## Ir3 Ni7 Si4 (C2/m)
r2SCAN results
optical absorption per unit volume of a small spherical particle in water between 400 and 700 nm: 16 μm²/μm³
optical absorption per unit volume of a small spherical particle in water between 700 and 1350 nm: 4.5 μm²/μm³

## L12 HfAl3 (Pm-3m)
r2SCAN results
elastic stiffness constant C11: 196 GPa
elastic stiffness constant C12: 72.5 GPa
elastic stiffness constant C44: 78.8 GPa

## Rh1 Sc1 Zn11 (C2/m)
r2SCAN results
orbital-resolved DOS at E_F for Sc 3d (eV⁻¹ per Sc atom): 1.18
orbital-resolved DOS at E_F for Rh 4d (eV⁻¹ per Rh atom): 0.51
orbital-resolved DOS at E_F for Zn 3d (eV⁻¹ per Zn atom): 0.008

## B4 Mg1 Ta1 (P6/mmm)
r2SCAN results
width of the photon-energy range with hyperbolic dispersion: 0.00 eV
absorptive part ε_2 of the interband dielectric function averaged from 800 to 2500 nm: 6.4

## Pd2ZnBi (P4/mmm)
r2SCAN results
electron occupation of the 4d subshell per palladium atom: 9.5
centroid of the occupied Pd 4d PDOS (E_F = 0): -2.89 eV
electron occupation of the 3d subshell per zinc atom: 10
centroid of the occupied Zn 3d PDOS (E_F = 0): -7.29 eV
electron occupation of the 6s subshell per bismuth atom: 1.9
centroid of the occupied Bi 6s PDOS (E_F = 0): -10.86 eV

## F6 K3 N1 O3 Si1 (P63/mmc)
r2SCAN results
K/G: 1.85
speed of sound (longitudinal): 4.03 km/s
transverse acoustic velocity: 2.26 km/s
average acoustic velocity: 2.51 km/s
θ_D: 312 K
minimum phonon thermal conductivity: 0.83 W/m·K

## Sr3MgMn2O7 (Pmm2)
HSE06 results
computed electronic band gap: 0.00 eV

## Fe1 Ni1 V6 (Pm-3)
r2SCAN results
average atomic basin volume of vanadium from Bader analysis: 11.3 Å3
average atomic basin volume of iron from Bader analysis: 16.1 Å3
average atomic basin volume of nickel from Bader analysis: 15.9 Å3

## PdGeTe4 (Cmc21)
r2SCAN+rVV10 results
maximum ρλ over the transport axes: 76.2 ×10⁻¹⁶ Ω m²

## Ba2RuIrGa6 (Fm-3m)
r2SCAN results
E_form: -0.55 eV/atom

## Ca1 Cr2 O9 P2 (Pnma)
r2SCAN+U results
saturation magnetization: 0.43 T

## Ga2 Pt9 Ti1 (P4/mmm)
r2SCAN results
orbital-resolved DOS at E_F for Ti 3d (eV⁻¹ per Ti atom): 0.20
orbital-resolved DOS at E_F for Pt 5d (eV⁻¹ per Pt atom): 0.68
orbital-resolved DOS at E_F for Ga 4s (eV⁻¹ per Ga atom): 0.045
orbital-resolved DOS at E_F for Ga 4p (eV⁻¹ per Ga atom): 0.10